B2Al10AsP7Sb4 (No. 8) | DFT (PBEsol) | energy of formation -0.14 eV/atom
LiZrPdAl (P-43m) | DFT (PBEsol) | energy of formation -0.51 eV/atom
PbCdSe2 (No. 156) | PET-MAD-S 1.6 (machine-learned potential) | energy of formation -0.58 eV/atom
Rb3BiAs6Se12 (No. 147) | MS1 (remark: doubtful: it includes the strain energy of another functional's geometry) | energy of formation -0.48 eV/atom
Ga2PAs (No. 164) | hybrid DFT (HSE06) (remark: doubtful: it includes the strain energy of another functional's geometry) | energy of formation 0.01 eV/atom
Pb4SSeTe2 (No. 5) | TPSS (remark: doubtful: it includes the strain energy of another functional's geometry) | energy of formation -0.46 eV/atom
titanium digermanide (No. 139) | SCAN+rVV10 | energy of formation -0.35 eV/atom
Ca2LaTaO6 (No. 14) | DFT (r2SCAN) | energy of formation -3.42 eV/atom
Rb2TlBr3 (No. 71) | DFT (r2SCAN) | energy of formation -1.74 eV/atom
Nb8Rh (I4/mmm) | hybrid DFT (HSE06) | energy of formation -0.19 eV/atom
Ag9Pt (No. 47) | r2SCAN+SOC | energy of formation 0.00 eV/atom
MgIr2Al2 (No. 59) | PET-MAD-S 1.6 (machine-learned potential) | energy of formation -0.64 eV/atom
BiAlH6 (Fm-3m) | DFT (r2SCAN) | energy of formation 0.30 eV/atom
HfAl3C3Si (No. 160) | r2SCAN+SOC (remark: doubtful: it includes the strain energy of another functional's geometry) | energy of formation -0.12 eV/atom
In4P (P-3m1) | PET-MAD-S 1.6 (machine-learned potential) | energy of formation -0.04 eV/atom
lanthanum tantalate (No. 36) | optPBE-vdW (remark: doubtful: it includes the strain energy of another functional's geometry) | energy of formation -3.49 eV/atom